According to rev-vdW-DF2, the surface reaction TiCl2(a) → TiCl(a) + Cl(a) on the Si termination of TiSi(210) (unit cell axes b < c < a) has a Ti-Cl distance in the transition state (breaking bond) of 3.78 Å, a magnitude of the transition state's imaginary frequency (rigid slab) of 24 cm-1, a net Bader charge on the adsorbate in the transition state of -0.31 e and a zero-point correction to the forward barrier of -0.02 eV.
According to rev-vdW-DF2, the surface step TiCl4* + AlH3* → AlH3Cl* + TiCl3* on the aluminum-terminated (110) face of Al3Ti has a Ti-Cl distance in the transition state (breaking bond) of 3.16 Å, a Cl-Al distance in the transition state (forming bond) of 2.49 Å, a magnitude of the transition state's imaginary frequency (rigid slab) of 79 cm-1, a net Bader charge on the adsorbate in the transition state of -2.85 e and a zero-point correction to the forward barrier of -0.03 eV.
At the rev-vdW-DF2 level, the reaction Ti(N(CH3)2)2Cl2* + Al* → Ti(N(CH3)2)2Cl* + AlCl* on Al-terminated γ-TiAl(110) shows a Ti-Cl distance in the transition state (breaking bond) of 3.01 Å, a Cl-Al distance in the transition state (forming bond) of 2.48 Å, a magnitude of the transition state's imaginary frequency (rigid slab) of 119 cm-1, a net Bader charge on the adsorbate in the transition state of -1.76 e and a zero-point correction to the forward barrier of -0.02 eV.
According to rev-vdW-DF2, the reaction TiCpCl* → Ti(Cp)* + Cl* on N/Ti-terminated TiN(100) has a Ti-Cl distance in the transition state (breaking bond) of 4.22 Å, a magnitude of the transition state's imaginary frequency (rigid slab) of 31 cm-1, a net Bader charge on the adsorbate in the transition state of -0.03 e and a zero-point correction to the forward barrier of -0.01 eV.
At the rev-vdW-DF2 level, the surface reaction TiCl2_ads → TiCl_ads + Cl_ads on C54-type TiSi2(131) terminated by both Si and Ti atoms (axis convention a < b < c) (remark: the saddle has no imaginary mode on a rigid slab) shows a Ti-Cl distance in the transition state (breaking bond) of 3.40 Å, a net Bader charge on the adsorbate in the transition state of -0.21 e and a zero-point correction to the forward barrier of -0.02 eV.